First-principles data

| Compound | Symmetry | System | Functional | Remark | Formation energy [eV] |
|---|---|---|---|---|---|
| trigonal AgTlSnF6 (silver thallium tin fluoride) | P312 | neutral argon at an interstitial site (Ar_{i}), 27-atom cell, μi = μi(pure element) | SCAN | doubtful: it includes the strain energy of another functional's geometry | 0.19 |